r2SCAN+rVV10 run on isolated slab with 8 metal-atom layers built from bulk P21/c ZrO2 in the (-101) orientation, 1 O replaced by NH on each surface per 35 Å² cell (remark: not checked against measurements; sensitive to the arrangement of H; the k-mesh can miss a band edge) finished: E_vac − E_VBM averaged over both surfaces = 5.62 eV, electron affinity referenced to the mean vacuum level of the two surfaces = 2.05 eV, calculated band-gap energy (counting any surface states) = 3.57 eV
HSE06 on r2SCAN+rVV10 geometries run on isolated slab with 8 metal-atom layers built from bulk P21/c HfO2 in the (110) orientation, both surfaces substituted, each with 1 × (3 O → 2 N) per 38 Å² (remark: this method missed its lab check; the k-mesh can miss a band edge) finished: average bulk-referenced IP of the two surfaces = 6.89 eV
one-shot HSE06 on r2SCAN+rVV10 orbitals and geometries run on free-standing (110) slab of polar orthorhombic (Pca21) Hf0.5Zr0.5O2 with 8 cation layers, c-axis polarization, alternating hafnium and zirconium planes, HF uptake of 3 per 37 Å² per side (remark: not checked against measurements; sensitive to the arrangement of H; the k-mesh can miss a band edge) finished: E_vac − E_VBM averaged over both surfaces = 8.68 eV, electron affinity referenced to the mean vacuum level of the two surfaces = 2.73 eV, calculated band-gap energy (counting any surface states) = 5.94 eV